First-principles data

CH2 adsorbed on Ru(0001) precovered with 1.9 chd per nm², 1.59 nm² cell, chd: 1,3-cyclohexadiene; rev-vdW-DF2; nearest surface Ru distance from adsorbate C: 2.06 Å; nearest surface Ru distance from adsorbate H: 1.80 Å; maximum C-H bond length within the adsorbate: 1.23 Å